First-principles data

Calculations on Sb3AsS6 in Pmc21 with r2SCAN yield a r²SCAN energy gap without spin-orbit interaction of 1.06 eV.

Calculations on Cs₂RbK₃H₆ in C2/m, no. 12 with r2SCAN yield a r²SCAN energy gap without spin-orbit interaction of 3.03 eV.

Calculations on Rb2AgF3 in C2/c with r2SCAN yield a r²SCAN energy gap without spin-orbit interaction of 2.89 eV.

With r2SCAN, we obtain for CaMg(AsO₄)F in C2/c, no. 15 a r²SCAN energy gap without spin-orbit interaction of 5.11 eV.